At the DFT-r2SCAN level, trigonal Cu1 Sn1 W2 (No. 164) shows a volume per atom of 17.8 A^3/atom. According to DFT-r2SCAN, rhombohedral Al3 F17 Sn2 (No. 166) has a volume per atom of 13.2 A^3/atom. At the DFT-r2SCAN level, orthorhombic In1 Sb4 Sc1 Sr3 (No. 31) shows a volume per atom of 35.2 A^3/atom. At the DFT-r2SCAN level, trigonal Cr5 Ge1 (No. 164) shows a volume per atom of 13.7 A^3/atom. According to r²SCAN+U, SrCo2GeO6 (P63/m) has a volume per atom of 12.2 A^3/atom. According to r²SCAN+rVV10, Nb7S9 (R3) has a volume per atom of 17.2 A^3/atom. According to r²SCANh, tetragonal Cr1 O4 Ru1 (No. 109) has a volume per atom of 10.2 A^3/atom. At the r²SCAN+U level, double perovskite Sr2NiIrO6 (No. 14) shows a volume per atom of 12.2 A^3/atom. According to r²SCAN+U, Co2GeO5 (C2/c) has a volume per atom of 8.8 A^3/atom. According to DFT-r2SCAN, NiRhSe4 (P2/m) has a volume per atom of 18.9 A^3/atom. According to r²SCAN+rVV10, monoclinic Bi2 In1 (No. 12) has a volume per atom of 31.5 A^3/atom. At the DFT-r2SCAN level, tetragonal Ba3 Bi1 O4 Sn1 (No. 129) shows a volume per atom of 21.6 A^3/atom. At the DFT-r2SCAN level, trigonal F1 Mg1 P1 Sr1 (No. 164) shows a volume per atom of 20.6 A^3/atom. According to r²SCAN+rVV10, RhZrTe4 (P63/mmc) has a volume per atom of 27.9 A^3/atom. According to DFT-r2SCAN, orthorhombic Cr1 Si2 Ti1 (No. 64) has a volume per atom of 13.5 A^3/atom. At the r²SCAN+rVV10 level, rhombohedral Co1 Ni1 Te3 (No. 166) shows a volume per atom of 22.6 A^3/atom.